Q: What does r²SCAN+rVV10 give for the reaction O-H* + O-Zr(C5H5)(NMe2)2* → (O)2Zr(C5H5)(NMe2)* + HNMe2 (later ligand exchange; following O-H* + ZrCp(NMe2)3 → O-Zr(C5H5)(NMe2)2* + HNMe2; the grafted Zr is bonded to two O and one OH of the surface) on hydroxylated monoclinic-phase HfO2(001) at 7.6 bridging OH per nm² (periodic cell with a 1.06 nm² cross section)?
A: The ZPE correction to the reaction energy, to the separated products is -0.03 eV.

Q: What does r²SCAN+rVV10 give for a ferroelectric Pca2_1 Hf0.5Zr0.5O2(001) film sandwiched between Mo(110) electrodes under short-circuit conditions (8 cation planes thick, ordered alloy, bcc Mo strained to fit the film, single domain, polarization counted from cubic fluorite, with Ge in place of all the outermost cations at its top interface) (remark: not checked against measurements; an interface reacted; such voltages were far off in lab checks, mostly with the wrong sign)?
A: The built-in potential at zero displacement field (top minus bottom electron barrier) is 0.49 V.

Q: What does HSE give for the Cl-decorated V_O near the interface between Al2O3 and cation-terminated In0.5Ga0.5As(001) (0.1 Å into In0.5Ga0.5As from interface 1 (cation-terminated top (001) face of In0.5Ga0.5As, in contact with Al2O3)) (remark: one site in one model; a metastable level; includes a wider rearrangement of the stack; its depth differs with its charge; this method missed its lab check)?
A: The thermodynamic charge-state transition energy (0/-1) from the valence band top of In0.5Ga0.5As is 0.10 eV.

Q: What does RPBE give for BAs [F-43m] (in tension along [221], other stresses relaxed)?
A: The true tensile stress σ at ε = 15% is 25.6 GPa and the true tensile stress σ at ε = 17.5% is 24.8 GPa.

Q: What does ωB97M-V/C-PCM//B3LYP-D4 give for the aqueous cleavage of the Si-C bond of Si(OH)-CH2 at a corner of the cage Si4(CH2)6, whose other corners bear H (a cluster model of SiC) by water (3 further explicit waters, in pure water, dissociative path) (remark: this method missed its lab check)?
A: The activation free energy at 25 °C (largest rise from the reactants or any earlier minimum) is 216.6 kJ/mol and the log10 of the pseudo-first-order Eyring rate constant per bond in s⁻¹ at 25 °C in pure water is -25.2.

Q: What does r²SCAN ΔSCF on r²SCAN+rVV10 geometries give for a C atom (in a molecule with no bond to the surface; bonded to 3 H and N; one of 4 alike) of intact adsorbed Hf(NEtMe)4 on low-cristobalite SiO2 (101) facet carrying trimethylsilyloxy groups at 2.4/nm² and OH at 2.4/nm² (coverage 0.61 × 10¹⁴ cm⁻²) (remark: its lab check passed, but had no case like this; one of several forms of this termination)?
A: The C 1s core ionization energy (relative to the vacuum level of the surface with no adsorbate, calibrated using one experimental peak) is 289.93 eV.

Task: estimate the HSE06 on r²SCAN geometries result for an O atom (bonded to 4 In; 3.07 Å from the defect) at interstitial H (charge -1; as a hydroxyl; nearest metals In at 2.3 Å, In at 2.6 Å, In at 2.7 Å, In at 2.9 Å and In at 3.0 Å) in am-In2O3 (remark: such values missed their lab check; a learned potential made the glass; metals trap two of the electrons, and in HSE06 such forms are almost never as stable as charge +1; includes a lasting rearrangement of the glass).
Answer: C_Q (e²qQ/h) of ¹⁷O 1.60 MHz

Q: What does r²SCAN+rVV10 give for Hf(NEtMe)4 adsorbed on Ge(100)-(2×1), with one OH and one H on each dimer, and every OH on the same side of the row (non-dissociative adsorption, θ = 0.39 nm⁻²) (remark: at best metastable, as a reacted form is lower in r2SCAN+rVV10)?
A: The surface distortion energy is 0.16 eV, the adsorbate contribution to the deformation energy is 0.68 eV, the interaction energy between the deformed adsorbate and the deformed surface is -2.13 eV and the non-local van der Waals contribution to the adsorption energy is -0.77 eV.

Q: What does r²SCAN + Landauer transport give for the Mg-doped (11-21)[1-100] symmetric tilt grain boundary in hcp Ru (dopant on Ru site, 1.19 dopant atoms/nm²) (remark: this method missed its lab check on pure metals' clean boundaries; may not be converged)?
A: The Δγ_GB (specific resistance change from the clean GB) is 0.108 fΩ m², the AR is 0.505 fΩ m², the average reflection probability R is 44.1 % and the G/A (Landauer) is 0.8748 ×10¹⁵ S/m².

Q: What does GGA-PBEsol give for wurtzite GaN with Li on 12.5% of the cation sites and Hf on 25% of the cation sites (stress-free, one quasi-random Ga30Hf12Li6N48 cell, uniform polarization reversal through the layered hexagonal structure) (remark: the same calculation in r2SCAN+rVV10 missed its lab check; real films switch at far lower fields)?
A: The theoretical intrinsic coercivity from the steepest slope of the polarization-reversal path, forward is 12.2 MV/cm and the intrinsic coercive field for backward switching, from the steepest slope of the energy path is 13.1 MV/cm.

Task: estimate the r²SCAN result for Ge on C's site next to interstitial C in C [Fd-3m] (charge -1, Cs symmetry, local vibrational mode: the 3rd highest of 5 found about its light atoms, mostly of atoms other than the defect's C) (remark: the defect has a further local mode, which wasn't calculated).
Answer: ν_harm 1459 cm⁻¹

Task: estimate the RPBE on r²SCAN geometries result for an Ir interstitial in Ta2AlC (tantalum aluminum carbide) [P63/mmc] (remark: not checked against measurements).
Answer: dissolution energy of Ir, referenced to bulk Ir 0.48 eV

Q: What does ωB97M-V/C-PCM//B3LYP-D4 give for attack of H2O2 on the oxidized titanium nitride surface model Ti(OH)3-NH2 in water that cleaves Ti–N and leaves O–O intact (explicit solvation by 3 further H2O, 1 mol dm⁻³ etchant, mechanism in which the metal first coordinates the new ligand) (remark: this method missed its lab check; in ωB97M-V/SMD it lies below a neighboring minimum, so is no barrier from that side; includes the metal's uptake of water; the metal may hold too few waters)?
A: The ΔG‡ for H transfer via TS3 measured from the separated reactants at 25 °C is -23.5 kJ/mol.

Task: estimate the HSE06 (relaxed in HSE06) result for hydrogen-occupied oxygen vacancy (one H) in a-In-Ga-Sn-O, metal atomic ratio In:Ga:Sn = 1:1:1 (remark: a learned potential made the glass; not checked against measurements; leaves out levels buried in the valence band; some of its traps are shallow in r2SCAN, and may ionise in a larger cell).
Answer: standard deviation over sites of the occupied Kohn-Sham defect level, charge -1 0.45 eV

Task: estimate the TASK on r²SCAN geometries result for Cl-doped cubic ZnS (F-43m) with 1.56% of the S sites substituted (4.0×10²⁰ cm⁻³) (without spin-orbit coupling, periodic arrangement of neutral dopant atoms, undoped bulk r2SCAN cell dimensions) (remark: not checked against measurements).
Answer: rms electron–impurity matrix element times supercell volume at momentum transfer 0.51 Å⁻¹, 0.81 eV from the band edge 120 eV Å³

Task: estimate the PBE0-D3(BJ)//ωB97X-D3(BJ) result for the gas-phase dissociative ionization e⁻ + Sn(NMe2)2 → Sn(NMe2) + NMe2⁺ (rearranged) + 2 e⁻ (remark: not checked against measurements).
Answer: thermochemical reaction threshold ΔE(0 K) 8.30 eV